Computed values

| crystal | symmetry | theory | result |
|---|---|---|---|
| monoclinic Ca₆SeTe₄S | C2/m | r2SCAN | mean Te–neighbor distance (6 nearest neighbors) 3.155 Å; mean S–neighbor distance (6 nearest neighbors) 2.979 Å |
| orthorhombic Pb₅STe₂Se₂ | Imm2 | HSE06 | mean Te–neighbor distance (6 nearest neighbors) 3.197 Å |
| SnPb5S3Te3 | Cm | r2SCAN | mean Te–neighbor distance (6 nearest neighbors) 3.223 Å |
| monoclinic Cd₃S₂Te | C2/c | r2SCAN | mean Te–neighbor distance (6 nearest neighbors) 2.977 Å |
| monoclinic Pb₅SnSeTe₂S₃ | Pm | HSE06 | mean Te–neighbor distance (6 nearest neighbors) 3.198 Å; mean S–neighbor distance (6 nearest neighbors) 3.158 Å |
| orthorhombic Sn₂CdPbTe₂Se₂ | Pmmm | PBEsol | mean Te–neighbor distance (6 nearest neighbors) 3.048 Å |
| Ca5MgTe6 | C2/m | r2SCAN | mean Te–neighbor distance (6 nearest neighbors) 3.162 Å |
| Sr6TeSe2I6 | C2/m | HSE06+D3 | mean Te–neighbor distance (6 nearest neighbors) 3.305 Å; mean Se–neighbor distance (6 nearest neighbors) 3.198 Å |